First-principles data

Au3Ag [Pmm2], Au_Ag^× defect, simulation box of 32 atoms / DFT (LDA) / density of states within about 0.4 eV of the Fermi level 0.283 states/eV per atom
Bi2Te3-type In2Te3, Au_In defect, x_Au = 25% / r2SCAN+D3(BJ) / density of states within about 0.4 eV of the Fermi level 0.384 states/eV per atom
Pt7Sn [Fm-3m], neutral Pt-on-Sn antisite, 32-atom cell / r2SCAN+SOC / density of states within about 0.4 eV of the Fermi level 1.040 states/eV per atom
CoAlGe [P4/nmm], Si_Ge defect, on 1 of 8 sublattice sites / DFT-PBEsol / density of states within about 0.4 eV of the Fermi level 0.473 states/eV per atom / spin polarisation near the Fermi level 12.22 % / net spin moment of the cell 3.164 μB / largest spin moment on one atom 0.430 μB